DFT results

| crystal | space group | theory | bulk modulus B0 [GPa] |
|---|---|---|---|
| Li4V5O10 | P1, #1 | r2SCAN+U | 113 |
| Co2InSn | Fm-3m, #225 | r2SCAN | 141 |